| crystal | symmetry | system | functional | remark | result |
|---|---|---|---|---|---|
| InGa2AlO6 | Cm, monoclinic | Va_Ga^{0} (6-fold site), relative to the pure elements, supercell of 30 atoms | RPBE+D3 | doubtful: it includes the strain energy of another functional's geometry | formation energy 8.44 eV |
| Ge4Se3S | - | 2D sheet | DFT-PBEsol | - | electron affinity 3.43 eV |
| B2NAs | R3m, rhombohedral | - | GFN1-xTB (tight binding) | - | volume 9.7 Å³ per atom |
| HgZnS2 | P3m1 | - | DFT (LDA) | doubtful: it includes the strain energy of another functional's geometry | formation energy -0.58 eV per atom |